Calculated properties

Compound, Space group, Case, Method, Remark, Result, experiment
Ga6As3P2Sb, Cm, +2% uniaxial strain along [001], PBEsol, -, reflectance at 589 nm 43.90 %; refractive index at 589 nm 4.364; optical constant k at λ = 589 nm 1.530; refractive index at 193 nm 1.008; optical constant k at λ = 193 nm 2.488, -
face-centered cubic Au, -, "(111) in-plane biaxial strain of +1.5%, no out-of-plane cell relaxation", PBEsol, doubtful: two programs disagree under PBEsol, reflectance at 589 nm 64.53 %; refractive index at 589 nm 1.062; optical constant k at λ = 589 nm 2.779; refractive index at 193 nm 1.595, "unstrained Au (Fm-3m): refractive index = 0.23 (at 600 nm, bulk metal)"
rhombohedral Zn2CuBa, R3m, -, LDA, -, reflectance at 589 nm 69.72 %; refractive index at 589 nm 1.107; optical constant k at λ = 589 nm 3.192; refractive index at 193 nm 0.732; optical constant k at λ = 193 nm 1.436, -
orthorhombic HgCd5STe5, Pmm2, -, M05, -, reflectance at 589 nm 21.42 %; refractive index at 589 nm 2.723; optical constant k at λ = 589 nm 0.006; refractive index at 193 nm 2.649; optical constant k at λ = 193 nm 2.287, -